Simulation summary

trigonal ordered MoS$_{0.5}$Se$_{1.5}$ (P3m1), biaxially strained by +3% in the (0001) plane, cell otherwise fixed; GW (G₀W₀@PBE); calculated band gap 0.7 eV
orthorhombic Zr$_3$CoPd$_2$Ge$_3$ (Amm2), same cell size and shape as Ti$_3$CoPd$_2$Ge$_3$; r²SCAN; mean distance to the nearest neighbour 2.477 Å; mean distance from the Zr site to its first shell of neighbours 2.978 Å
hexagonal Pd$_2$Si$_3$ (P6$_3$/mmc), same cell size and shape as Pd$_2$Ge$_3$; MS0; density of states within about 0.2 eV of the Fermi level 0.293 states/eV per atom
cubic Fe$_3$Zn (Fm$\bar{3}$m); r²SCAN; density of states within about 0.2 eV of the Fermi level 0.471 states/eV per atom; mean Fermi velocity 4.461 10⁵ m/s; spin polarisation near the Fermi level -34.40 %; largest spin moment on one atom 2.839 μB
orthorhombic AgCNS (Pnnm); HSE06; calculated smallest direct gap 3.594 eV
orthorhombic VSiCSn (Pmm2); optB88-vdW; density of states within about 0.2 eV of the Fermi level 0.749 states/eV per atom; spin polarisation near the Fermi level 65.38 %; largest spin moment on one atom 2.671 μB
Mg2Ge (Pnma), +0.8% biaxial strain in the (001) plane; TASK; density of states within about 0.4 eV of the Fermi level 0.065 states/eV per atom
GaAlB2P4 (P3m1); PBEsol (remark: doubtful: the gap is so narrow that the bands may be crossed or inverted); calculated smallest direct gap 0.557 eV